DFT results

- tetragonal sodium tetrathiotantalate (Na3TaS4) in I-42m, tetragonal, (100)-oriented surface, film thickness 9.2 Å: DFT-HSE06 E_surf 0.4 J m-2
- Pd5AgSn3 in P63/mcm: HSE12s density of states N(E) averaged over approximately E_F ± 0.4 eV 0.262 states/eV per atom